Simulation summary

At the r²SCAN, against HSE06's band edges level, H_i in CuBC4N4 (space group P-43m) shows a donor ionization energy of 3.96 eV, a deepest defect transition level, from the nearer of the VBM and CBM of 1.53 eV, an acceptor level above the VBM of 3.30 eV and a formation energy of H_i⁺ at the VBM of 0.74 eV.

When Ge3N4 (hexagonal) is measured, the density is 5.25 g/cm³ (powder, 298 K). At the r²SCANh level, β-Ge3N4 (space group P63/m) shows a calculated direct band gap of 3.59 eV, a calculated Eg (with SOC) of 3.59 eV, a density ρ of 5.31 g/cm^3 and a decomposition energy ΔEd (compound minus competing phases) of -169 meV per atom.

According to r2SCAN, KAu2Cd4 (space group P42/mnm) has a density ρ of 8.91 g/cm^3, a decomposition energy ΔEd (compound minus competing phases) of -29 meV per atom, a cohesion energy of 1.98 eV atom⁻¹ and a DOS at EF of 0.27 per eV per atom.

At the r2SCAN level, TiTa3Si2 (space group Fmm2) shows a bulk modulus of 209 GPa.

According to r2SCAN, Co3FeS8 (space group R-3) has a mean atomic volume of 13.8 Å³ per atom.

According to DD-r²SCANH with spin-orbit coupling, La2O2Te (space group I4/mmm) has an energy by which the lowest direct gap exceeds the band gap with the DD-r2SCANH functional of 0.16 eV.

At the r2SCAN level, Cs2Bi2O5 (space group Imma) shows a mean atomic volume of 19.0 Å³ per atom.

According to r²SCAN+rVV10, a neutral Te vacancy in Li3BiTe3 (space group R-3) (Te-rich) has a defect formation energy of 1.99 eV.